Within PBEsol ΔSCF on r2SCAN geometries, a complex of a substitutional C impurity at the O site and a substitutional Nb impurity at the Zr site in monoclinic zirconium(IV) oxide in #14 (charge +3, on the O site with 3 Zr at 2.05 to 2.16 Å, atom: Nb with 6 O at 1.96 to 2.29 Å and 1 C at 2.03 Å, part of the defect) (remark: such values missed their lab check, which had only other elements) is found to have a ΔE_B(Nb 3d) relative to Nb_Zr (q = +1) of -0.48 eV. A complex of a substitutional Nb impurity at the Hf site and a substitutional Sr impurity at the Hf site in monoclinic hafnium(IV) oxide in #14 (charge -1, atom: Nb with 7 O at 1.87 to 2.29 Å, part of the defect) was studied in r2SCAN ΔSCF (remark: such values missed their lab check, which had only other elements), where its ΔE_B(Nb 3d) relative to Nb_Hf (q = +1) equals -0.65 eV, its Nb 3d initial-state CLS vs. Nb_Hf (q = +1) equals -0.70 eV and its final-state screening term in ΔE_B(Nb 3d) relative to Nb_Hf(q = +1) equals 0.05 eV.